r2SCAN meta-GGA gives Ti5C4 (No. 87) a formation energy from the elements of -1.00 eV per atom. r²SCAN+rVV10 predicts that C12H12N2Te2 (P-1) (at 6 GPa) has a calculated bandgap of 1.15 eV. TASK predicts that GeSiC2 (R3m) (at 1.5 GPa) has a density of states N(E) averaged over approximately E_F ± 0.2 eV of 0.152 states/eV per atom. MACE-MPA-0 (machine-learned potential) gives ZrPdAuIn (No. 216) (+1% biaxial strain in the (111) plane) a mean atomic volume of 19.2 A^3/atom. TASK gives delafossite ScCuO2 (No. 166) (+1.5% biaxial strain in the (11-20) plane) (remark: doubtful) an orientationally averaged effective hole mass (harmonic average) of 1.093 m₀. HSE06+D3(BJ) predicts that AgC4N3 (No. 46) (at 4 GPa) has a calculated bandgap of 4.48 eV. HSE06+BSE gives double perovskite Ba2YSbO6 (+2.25% shear strain between [110] and [001]) a n at 589 nm including e–h interaction of 2.077. PET-OMAD-S+D3(BJ) (machine-learned potential) predicts that C16H4I4N4 (No. 2) has a compression modulus of 21 GPa.